DFT results

- Au2In2SnSb (P-4m2, #115): MACE-MPA-0 (machine-learned potential) Hill-averaged shear modulus G_H 8.56 GPa, isotropic Young's modulus in the Voigt–Reuss–Hill (VRH) scheme 24.51 GPa, single-crystal elastic constant C11 74.19 GPa, single-crystal elastic constant C12 57.28 GPa, single-crystal elastic constant C13 47.99 GPa, single-crystal elastic constant C33 86.75 GPa
- LaRhPoO6 (P312, #149): GGA-PBEsol Hill-averaged shear modulus G_H 49.64 GPa, isotropic Young's modulus in the Voigt–Reuss–Hill (VRH) scheme 132.3 GPa, single-crystal elastic constant C11 228.6 GPa, single-crystal elastic constant C12 121.9 GPa, single-crystal elastic constant C13 97.73 GPa
- In2GaAl2Sb5 (R3m, #160): PET-MAD-S 1.6 (machine-learned potential) Hill-averaged shear modulus G_H 23.58 GPa, isotropic Young's modulus in the Voigt–Reuss–Hill (VRH) scheme 60.49 GPa, single-crystal elastic constant C11 81.64 GPa, single-crystal elastic constant C12 30.22 GPa, single-crystal elastic constant C13 25.65 GPa, single-crystal elastic constant C33 90.62 GPa
- ZrTiGe2Te2 (P4mm): GGA-PBEsol Hill-averaged shear modulus G_H 67.22 GPa, isotropic Young's modulus in the Voigt–Reuss–Hill (VRH) scheme 164.8 GPa, single-crystal elastic constant C11 169.8 GPa, single-crystal elastic constant C12 71.83 GPa, single-crystal elastic constant C13 67.16 GPa, single-crystal elastic constant C33 152.0 GPa
- MoNi3 (Pm-3n, #223): GGA-PBEsol Hill-averaged shear modulus G_H 41.96 GPa, isotropic Young's modulus in the Voigt–Reuss–Hill (VRH) scheme 119.3 GPa, single-crystal elastic constant C11 474.3 GPa, single-crystal elastic constant C12 141.8 GPa, single-crystal elastic constant C44 7.86 GPa, Poisson's ratio (Voigt–Reuss–Hill average) 0.421
- ZrTaVSi6 (P2, #3): PET-OMAD-S (machine-learned potential) Hill-averaged shear modulus G_H 110.0 GPa, isotropic Young's modulus in the Voigt–Reuss–Hill (VRH) scheme 267.2 GPa, Poisson's ratio (Voigt–Reuss–Hill average) 0.215, v_L (polycrystal) 6.919 km s⁻¹, aggregate shear-wave velocity V_S 4.169 km s⁻¹, Θ_D (elastic) 565.0 K
- ordered Ge0.25Si0.75 (P-3m1, #164): GGA-PBEsol Hill-averaged shear modulus G_H 58.72 GPa, isotropic Young's modulus in the Voigt–Reuss–Hill (VRH) scheme 144.0 GPa, single-crystal elastic constant C11 176.4 GPa, single-crystal elastic constant C12 50.32 GPa, single-crystal elastic constant C13 33.61 GPa
- NbRuPd (P63/mmc, #194): MACE-MPA-0 (machine-learned potential) Hill-averaged shear modulus G_H 63.17 GPa, isotropic Young's modulus in the Voigt–Reuss–Hill (VRH) scheme 175.2 GPa, single-crystal elastic constant C11 362.6 GPa, single-crystal elastic constant C12 262.5 GPa, single-crystal elastic constant C13 152.2 GPa, single-crystal elastic constant C33 461.4 GPa
- Ga2AlBAs4 (R3m, #160): GGA-PBEsol Hill-averaged shear modulus G_H 46.76 GPa, isotropic Young's modulus in the Voigt–Reuss–Hill (VRH) scheme 117.2 GPa, single-crystal elastic constant C11 140.5 GPa, single-crystal elastic constant C12 46.79 GPa, single-crystal elastic constant C13 40.11 GPa, single-crystal elastic constant C33 177.6 GPa
- MoNi2 (P6/mmm, #191): MACE-MPA-0 (machine-learned potential) Hill-averaged shear modulus G_H 92.02 GPa, isotropic Young's modulus in the Voigt–Reuss–Hill (VRH) scheme 246.9 GPa, single-crystal elastic constant C11 384.9 GPa, single-crystal elastic constant C12 186.0 GPa, single-crystal elastic constant C13 162.3 GPa, single-crystal elastic constant C33 575.7 GPa
- ordered Hf0.5Ti2.5In (Cmmm, #65): PET-OMAD-S (machine-learned potential) Hill-averaged shear modulus G_H 51.44 GPa, isotropic Young's modulus in the Voigt–Reuss–Hill (VRH) scheme 132.9 GPa, maximum zone-centre vibrational frequency of the computational cell 240.4 cm⁻¹, E_mix (ref. Ti3In and Hf3In, both I4/mmm) 25.84 meV per atom, Poisson's ratio (Voigt–Reuss–Hill average) 0.292, v_L (polycrystal) 4.856 km s⁻¹
- Ba2Sb2O5 (P21/c, #14): GGA-PBEsol Hill-averaged shear modulus G_H 28.10 GPa, isotropic Young's modulus in the Voigt–Reuss–Hill (VRH) scheme 72.90 GPa, Poisson's ratio (Voigt–Reuss–Hill average) 0.297, v_L (polycrystal) 3.914 km s⁻¹, aggregate shear-wave velocity V_S 2.103 km s⁻¹